DFT results

DD-r²SCAN run on 4H-SiC (space group P6_3mc, #186), (C(Si)–Ti(Si)) defect complex, global-minimum configuration found for each charge state (remark: not checked against measurements) finished: P_min (q = -1, E_F at VBM), lowest principal value of the elastic dipole tensor P_ij (P > 0 for expansion) = -8.5 eV, intermediate principal double-force moment of the defect (elastic dipole, positive = expansive), charge -1, Fermi level at the top of the valence band = -4.7 eV, maximum principal elastic dipole, charge -1, E_F − E_VBM = 0 (positive for expansion) = 1.1 eV
r²SCAN run on amorphous ternary oxide containing indium and zinc in a mole ratio of 1 to 1, Zn atom (neighbours O at 1.99, 2.01, 2.03 and 2.08 Å; nearest metal Zn at 2.96 Å; 2.26 Å from the defect) at interstitial H (charge +1; as a hydroxyl; nearest metals Zn at 2.3 Å, Zn at 2.3 Å, Zn at 2.6 Å, In at 2.6 Å and In at 2.8 Å) (remark: such values missed their lab check; a learned potential made the glass) finished: C_Q(⁶⁷Zn) = 21.7 MHz, electric-field-gradient (EFG) asymmetry η = 0.45
r²SCAN run on amorphous Ga-Zn oxide (Ga:Zn = 1:1), O atom (bonded to 2 Ga and 1 Zn; 3.08 Å from the defect) at an O vacancy (charge 0; the missing O was bonded to 2 Ga and 1 Zn; nearest metals Ga at 1.5 Å, Ga at 1.7 Å, Zn at 2.5 Å, Ga at 3.5 Å and Ga at 3.8 Å) (remark: such values missed their lab check; a learned potential made the glass) finished: nuclear quadrupole coupling constant C_Q of ¹⁷O = 4.82 MHz, electric-field-gradient (EFG) asymmetry η = 0.54
HSE run on C (space group Fd-3m, #227), (Be(C)–O(C)) defect complex, charge +1, spin 1/2, about Cs symmetry, nucleus: C with 4 C at 1.50 to 1.55 Å, 1.5 Å from the atom with the most spin finished: isotropic ¹³C hyperfine coupling constant = -10.9 MHz, ¹³C anisotropic hyperfine parameter b (A∥ = a + 2b) = 2.14 MHz, Voronoi atomic spin population ρ = 0.005 electrons, l = 0 projected spin population in the atom's PAW sphere = -0.001 electrons, local p-channel spin population (PAW-sphere projection) = 0.001 electrons
ωB97X-D3(BJ) run on gas-phase abstraction MoH2(EtCp)2 + H → MoH2(cyclo[C(CHCH3)CHCHCHCH])(EtCp) + H2 finished: molar reaction entropy Δ_rS at T = 298 K and p = 1 bar = 26.8 J/(mol K), zero-point energy correction to the reaction enthalpy = -11.4 kJ/mol
r²SCAN run on AlAs (space group F-43m, #216), (111)[11-2] shear at a constant hydrostatic pressure of 4 GPa, other stress components relaxed, stress and strain relative to the hydrostatic state finished: interatomic distance of the most elongated Al-As neighbor pair at 0% applied shear strain = 2.419 Å, interatomic distance of the most elongated Al-As neighbor pair at 1.4% applied shear strain = 2.419 Å, interatomic distance of the most elongated Al-As neighbor pair at 3.5% applied shear strain = 2.419 Å, interatomic distance of the most elongated Al-As neighbor pair at 7% applied shear strain = 2.422 Å, interatomic distance of the most elongated Al-As neighbor pair at 10.5% applied shear strain = 2.425 Å, interatomic distance of the most elongated Al-As neighbor pair at 14% applied shear strain = 2.430 Å
r²SCAN+rVV10 run on a-CaMgSi2O6, reaction Si-O + NH3 → Si-NH2 + H-O of one molecule with one Si-O bond, at a 1.68 Å scissile bond chosen as representative, where the attacked silicon has 4 O ligands and the leaving oxygen binds 2 Si and 1 Ca at 89° and 124° to the bond (remark: a learned potential made the glass; other bonds change too; the highest of 2 saddles; rough, as the saddle's unstable mode wasn't resolved; includes a lasting rearrangement of the glass) finished: ZPE of the transition state minus that of the free gas and the empty glass = 0.14 eV
r²SCAN run on amorphous Ga2O3, O atom (bonded to 3 Ga; 2.77 Å from the defect) at interstitial H (charge -1; as a hydroxyl; nearest metals Ga at 2.4 Å, Ga at 2.6 Å, Ga at 3.0 Å, Ga at 3.4 Å and Ga at 3.4 Å) (remark: not checked against measurements; a learned potential made the glass; metals trap two of the electrons; includes a lasting rearrangement of the glass; without the cell's charged background, about 0.2 eV higher per unit of positive charge; with the core hole its sign may differ) finished: initial-state O 1s core-level shift (CLS) from the mean O binding energy in the defect-free film = -0.09 eV, defect-induced initial-state shift in the O 1s binding energy of the same atom = 0.14 eV
PBEsol on rescaled r²SCAN geometries run on WC (space group P-6m2), free-standing 3.06 nm thick (11-20) film, 21 atomic layers (remark: functionals differ widely on its moments) finished: maximum atomic magnetic moment = 0.00 Bohr magnetons
HSE run on zircon-type HfSiO4, (F(O)–P(Si)) defect complex, charge +1, spin 1/2, about Cs symmetry, nucleus: O with 1 P at 1.54 Å and 2 Hf at 2.20 to 2.41 Å, 1.54 Å from the atom with the most spin, mean of 2 alike (remark: this charge is never the stable one) finished: ¹⁷O Fermi contact term = -36.0 MHz, ¹⁷O dipolar hyperfine coupling T (A∥ = a_iso + 2T) = -16.1 MHz, nuclear quadrupole coupling constant of ¹⁷O = -5.32 MHz, EFG asymmetry (V_xx − V_yy)/V_zz = 0.46, Voronoi atomic spin population ρ = 0.088 electrons, l = 0 projected spin population in the atom's PAW sphere = 0.004 electrons
r²SCAN run on amorphous In-Zn oxide (In:Zn = 1:5), 12 In atoms, defect-free, quenched sample 4 (remark: such values missed their lab check, which had only other elements; a learned potential made the glass) finished: mean absolute C_Q(¹¹⁵In) (all sites) = 169 MHz, site-averaged magnitude of the ¹¹⁵In NMR quadrupolar coupling C_Q (10 sites with 5 O in the first coordination shell) = 182 MHz
RPBE at r²SCAN's lattice run on zinc-blende GaAs (space group F-43m), Zn on Ga's site next to interstitial Li, charge 0, C2v symmetry, local vibrational mode: the 3rd highest of 3 finished: vibrational wavenumber in the harmonic approximation using a cell with 64 sites and a single k point = 350 cm-1
r²SCAN ΔSCF on r²SCAN+rVV10 geometries run on OH-terminated MgO(111) with a bridging OH density of 13.1 nm⁻², surface Mg atom (bonded to 5 O; 1.1 Å below the adsorbate-free surface's top heavy atom) beside intact adsorbed SiH2Cl2, θ = 1.09 nm⁻² (remark: its lab check passed, but had no case like this; its calibration, in a metal, may not carry over; at best metastable, as a reacted form is lower; a bond of the surface opens) finished: Mg 2p3/2 BE (vs. E_vac of the adsorbate-free surface, one-point calibration to experiment) = 51.89 eV
ωB97X-D3(BJ) run on gas-phase proton-transfer reaction IrCl3 + H2O2 → Ir(OOH)Cl2 + HCl (remark: a ground state's spin is unsure) finished: molar reaction entropy Δ_rS at T = 298 K and p = 1 bar = -21.8 J/(mol K), zero-point energy correction to the reaction enthalpy = -8.1 kJ/mol
harmonic transition-state theory on r²SCAN+rVV10//rev-vdW-DF2 run on the reaction MoCl4* → MoCl3* + Cl* on Si-terminated Mo5Si3(110) (remark: the same calculation in rev-vdW-DF2 missed its lab check on barriers; a bond is so stretched that an adsorbate may be little more than its pieces; the path may not begin at the reactant's pose; it probably has a faster way to split) finished: 200 °C forward rate constant, log10(k/s⁻¹) = 12.4, 300 °C forward rate constant, log10(k/s⁻¹) = 12.5, 400 °C forward rate constant, log10(k/s⁻¹) = 12.5
TASK on r²SCAN geometries run on InN (space group P6_3mc) doped with 4.5×10²⁰ cm⁻³ of S replacing 1.39% of the N atoms, without spin-orbit coupling, periodic arrangement of neutral dopant atoms, undoped bulk r2SCAN cell dimensions (remark: not checked against measurements) finished: number of delocalised electrons contributed per dopant = 1
r²SCAN+rVV10 run on tetragonal (P42/nmc) ZrO2 with Be on 3.12% of the cation sites and compensating vacancies on 1.56% of the O sites, clamped to the polar phase's (111) plane at +2% biaxial strain, in its own lowest orientation, one quasi-random Zr31BeO63 cell (remark: this method missed its lab check; the tetragonal cell is distorted, and is tetragonal only on average) finished: energy difference from the polar Pca2_1 film, E − E_film(Pca2_1) = -14.5 meV per formula unit
transition-state theory with Eckart tunneling on PW6B95-D3(BJ)//ωB97X-D3(BJ) run on SiHCl3 + Ga(CH3)3 → SiCl3CH3 + GaH(CH3)2 (gas-phase ligand exchange) (remark: not checked against measurements) finished: log10 rate constant (cm3 molecule-1 s-1, 100 °C, high-P limit) = -28.1, log10 rate constant (cm3 molecule-1 s-1, 200 °C, high-P limit) = -25.4, log10 rate constant (cm3 molecule-1 s-1, 300 °C, high-P limit) = -23.6, log10 rate constant (cm3 molecule-1 s-1, 400 °C, high-P limit) = -22.3
r²SCAN run on baddeleyite (ZrO2), (Al(Zr)–Al(Zr)) defect complex, in the q = -2 charge state (remark: such values missed their lab check) finished: initial-state O 1s BE shift vs. pristine bulk (one atom, 1.2 Å from defect center) = -0.96 eV, initial-state O 1s BE shift vs. pristine bulk (one atom, 2.0 Å from defect center) = -0.59 eV, initial-state O 1s BE shift vs. pristine bulk (one atom, 2.1 Å from defect center) = -0.55 eV, initial-state O 1s BE shift vs. pristine bulk (one atom, 2.4 Å from defect center) = -0.49 eV, initial-state O 1s BE shift vs. pristine bulk (one atom, 2.7 Å from defect center) = -0.67 eV, initial-state O 1s core-level binding-energy shift relative to the perfect crystal, averaged over 2 atoms 2.9 Å from the defect center = -0.54 eV
r²SCAN molecular dynamics run on Si2N2O, recoiling Si atom, sinoite structure with axes ordered c < b < a, struck atom with 3 N and 1 O neighbours, 200-atom supercell at 0 K, kicked along [-0.32 1 -0.84], 36° from pointing at a bonded neighbour, on a path that misses the O atom 3.6 Å ahead by 1.0 Å (remark: not checked against measurements) finished: stored energy of the relaxed damage for a recoil energy of 61.6 eV = 6.62 eV, stored energy of the relaxed damage for a recoil energy of 97.2 eV = 9.87 eV, stored energy of the relaxed damage for a recoil energy of 106 eV = 6.62 eV
HSE run on alpha-Al2O3 (space group R-3c), Zr on Al's site next to interstitial H, charge +1, spin 1/2, about C1 symmetry, nucleus: Zr with 1 H at 1.93 Å and 6 O at 1.99 to 2.14 Å, part of the defect, 1.93 Å from the atom with the most spin (remark: this charge is never the stable one; the isotropic part is numerically unsure by about 3 MHz; the isotropic part lacks core polarization) finished: ⁹¹Zr principal hyperfine coupling constant of smallest magnitude = -35.6 MHz, ⁹¹Zr hyperfine interaction tensor eigenvalue of second-largest magnitude = -39.2 MHz, ⁹¹Zr principal hyperfine coupling constant of largest magnitude = -98.5 MHz
RPBE run on CoFe (space group Pm-3m, #221), [111] tensile deformation with full transverse and shear relaxation (remark: past the first instability in PBEsol) finished: true stress at 35% tensile strain = 24.6 GPa
HSE run on cubic Y2O3 (space group Ia-3), Al on Y's site next to interstitial O, in its lowest form at each charge (remark: not checked against measurements) finished: trap level E_t − E_v (−2/0) = 2.39 eV, rate of change with pressure of E_T − E_V for the (0/-2) level = 43 meV/GPa, pressure derivative of the (0/-2) level depth below the conduction-band minimum = -14 meV/GPa
LAK with a full core hole on r²SCAN geometries run on amorphous ternary oxide containing gallium and zinc in a mole ratio of 2 to 1, O atom (neighbours Ga at 1.82 Å (which has 4 O), Ga at 1.84 Å (4 O), Zn at 2.05 Å (4 O)), non-defective cell, melt-quench realization 4, spectrum broadened by 1 eV, photon energies calibrated using the experimental ZnO peak (remark: such values missed their lab check; a learned potential made the glass) finished: O K-edge absorption onset at a cross section of 0.25 Mb = 532.58 eV, O K-edge XAS centroid (528–548 eV) = 538.59 eV, position of the 1st of 3 absorption peaks at the O K edge = 534.7 eV, position of the 2nd of 3 oxygen K-edge absorption peaks = 536.7 eV, O K-edge absorption peak energy (3rd of 3 peaks) = 544.6 eV
r²SCAN ΔSCF on r²SCAN+rVV10 geometries run on bare GaN(10-10) surface, Co atom (bonded to 7 C, and to Ga of the surface) of intact adsorbed CoCp(CO)2, θ = 1.01 nm⁻² (remark: not checked against measurements; less sure for a transition metal in a compound) finished: Co 2p3/2 core-level shift relative to Co bonded to 7 C in gas-phase CpCo(CO)2 = -0.94 eV, initial-state part of the Co 2p3/2 shift (relative to Co bonded to 7 C in gaseous CoCp(CO)2) = 0.85 eV, final-state (screening) part of the Co 2p3/2 shift (relative to Co bonded to 7 C in gaseous CoCp(CO)2) = -1.79 eV
r²SCAN-D4//ωB97X-D3(BJ) (ωB97X-V for some structures) run on vapor-phase oxidative addition (OA) step Ru(C6H6) + HBr → RuH(C6H6)Br (remark: the same calculation in ωB97M-V missed its lab check on transition metals' reaction enthalpies) finished: enthalpy of reaction at 298 K = -271.8 kJ/mol
HSE06 ΔSCF on r²SCAN+rVV10 geometries run on α-cristobalite SiO2(101) with 4.9 single silanols per nm², surface O atom (bonded to Si, and to Mn of the adsorbate; 0.2 Å below the adsorbate-free surface's top heavy atom) beside the adsorbed product of the step O-H* + Mn(MeCp)(CO)3 → O-Mn(CO)3* + MeCpH, coverage 0.61 per nm² (remark: its lab check passed, but had no case like this; the product may have lower forms) finished: O 1s BE (vs. E_vac of the adsorbate-free surface, one-point calibration to experiment) = 536.13 eV, O 1s chemical shift referenced to the substrate's own O 1s line = -1.82 eV
transition-state theory on HSE06-D3(BJ)//r²SCAN+rVV10 run on H-terminated Ge(111), reaction GeH3SiH3(g) + H* → SiH3* + GeH4(g) (exchange with a surface group; the two bonds swap partners) at a surface Ge atom, 1.25 nm² slab cell (remark: not checked against measurements) finished: decadic logarithm of the rate per available site in 1/s, from the gas phase over the barrier, at 1 Torr and 300 °C = -13.4, decadic logarithm of the rate per available site in 1/s, from the gas phase over the barrier, at 1 Torr and 400 °C = -11.0, decadic logarithm of the rate per available site in 1/s, from the gas phase over the barrier, at 1 Torr and 500 °C = -9.2, log10 of the surface reaction rate constant in s⁻¹, starting from the adsorbed state, at 300 °C = -5.7, log10 of the surface reaction rate constant in s⁻¹, starting from the adsorbed state, at 400 °C = -3.0, log10 of the surface reaction rate constant in s⁻¹, starting from the adsorbed state, at 500 °C = -0.9
r²SCAN ΔSCF run on non-crystalline In–Ga–Zn oxide with [In]:[Ga]:[Zn] = 2:3:1, Ga atom (neighbours O at 1.84, 1.86, 1.87 and 1.94 Å; H at 1.89 Å; nearest metal In at 3.02 Å; 1.89 Å from the defect) at interstitial H (charge -1; as H on metal; nearest metals Ga at 1.9 Å, Ga at 2.0 Å, In at 2.0 Å, Zn at 2.6 Å and In at 3.3 Å) (remark: not checked against measurements; a learned potential made the glass; usually not the lowest form at this charge; without the cell's charged background, about 0.2 eV higher per unit of positive charge) finished: Ga 2p binding energy relative to the average for gallium in the defect-free film = 0.02 eV
GGA-PBEsol run on hydroxylated (-111) surface of monoclinic HfO2 with 2.3 terminal OH/nm² and 2.3 bridging OH/nm², band of the antisymmetric Ti-Cl stretch of Cl bonded to Hf and Ti (mixed with the antisymmetric Hf-O stretch of OH bonded to two Hf; one mode per cell) at the reacting site after the step O-H* + TiCl4 → O-TiCl3* + HCl, lateral cell size 1.3 nm² (remark: the product may have lower forms) finished: ⟨d⟩ of the stretching bonds = 2.322 Å
HISS run on O vacancy with added H near the interface of SiO2 on the polar faces of GaN, 5.8 Å into amorphous SiO2 from interface 1 (Ga face, (0001), of GaN) (remark: one site in one model; the passivant doesn't stay bonded at the defect; the defect moves or rebonds away from this site; the same calculation in HSE06 missed its lab check) finished: (+3/+1) charge transition level above the VBM of GaN = 2.45 eV
PBE0-D3(BJ)/SMD//B3LYP-D4 run on In–O bond cleavage in In(OH)2(H2O)-OIn(OH)2(H2O) (a cluster model of In2O3) by HF in aqueous solution, extra explicit waters: 3, etchant: 1 M, path: new group binds to the metal first (remark: this method missed its lab check; the change with temperature is unreliable; the metal has fewer neighbors than in many solids, so may react far more easily than its film; the metal may hold too few waters; ωB97M-V's barriers on metals are below measured ones; forms with a further bridge, which can be much lower, were left out) finished: log10 of the Eyring rate constant per bond (s⁻¹) at 80 °C and 1 M etchant = 7.1